DFT results

At the r2SCAN ΔSCF level, an In atom (with a share of the trapped electrons; neighbours O at 2.10, 2.17, 2.23 and 2.36 Å; nearest metal In at 2.80 Å; 4.63 Å from the defect) at interstitial H (charge -1; as a hydroxyl; nearest metals Ga at 2.4 Å, In at 2.6 Å, In at 2.8 Å, Ga at 2.8 Å and In at 2.8 Å) in amorphous InGaZnO4 of low density (5.53 g/cm³) (remark: not checked against measurements; a learned potential made the glass; the structure isn't a minimum in HSE06; metals trap two of the electrons, and in HSE06 such forms are almost never as stable as charge +1; includes a lasting rearrangement of the glass; without the cell's charged background, about 0.2 eV higher per unit of positive charge) shows a core-level In 3d binding-energy shift (relative to its element's mean in the defect-free film) of -0.25 eV.